At the DFT-r2SCAN level, Mg2Pd3 (C2/m) shows a volume of 15 Å³ per atom.
According to DFT-r2SCAN, Pd6CuZn2 (Fmmm) has a volume of 14 Å³ per atom.
According to DFT-r2SCAN, Ra2YReO6 (Fm-3m) has a volume of 15 Å³ per atom.
According to r2SCAN+rVV10, PaSnS4 (C2/m) has a volume of 26 Å³ per atom.